ZrAl8C7 (R-3m) by r²SCAN -> principal component of the electric field gradient at the zirconium site 0.67 ×10²¹ V/m², η of the EFG at Zr 0.00, magnitude of e²qQ/h at the Zr site 2.83 MHz, frequency of the uppermost Zr NQR line 0.850 MHz
NaCaTlSn (F-43m) by r²SCAN -> n(Sn 5p) per atom summed over filled states 3.4, occupied Sn 5p band centre relative to the VBM -1.35 eV
Zn2NiTa2O8 (C2/c) by HSE -> calculated VBM–CBM gap 4.75 eV
Y4SbTeSe2 (P2/m) by r2SCAN+rVV10 -> interband part of Im ε(ω) at a photon energy of 3 eV 5.8, interband part of Im ε(ω) at a photon energy of 5 eV 7.8